Simulation summary

According to HSE, Hg3CdS3Te in R3m, #160 has a mean atomic volume of 28 A^3/atom.

According to HSE, the Lu-Pd-In compound LuPd4In in F-43m, #216 has a mean atomic volume of 18 A^3/atom.

At the GGA-PBEsol level, the Fe-Ir-Rh-Au compound Fe6Ir2RhAu3 in C2/m, #12 shows a mean atomic volume of 14 A^3/atom.

According to r2SCAN+SOC, PbCdC4N4S4 in C2, #5 (remark: doubtful: it relaxed to a cell whose proportions differ from the given one's by over 8%) has a mean atomic volume of 20 A^3/atom.

At the LDA level, Sr2CdO3 in Immm shows a mean atomic volume of 15 A^3/atom.

At the rVV10 level, SnHfSe2Te2 in C2/m, #12 shows a mean atomic volume of 29 A^3/atom.

At the PET-OMat-S (machine-learned potential) level, Au5Si (gold silicide) in P-62m, #189 shows a mean atomic volume of 18 A^3/atom.

At the SevenNet-l3i5+D3(BJ) (machine-learned potential) level, Sr4ZnS5 (strontium zinc sulfide) in I4/mmm, #139 shows a mean atomic volume of 25 A^3/atom.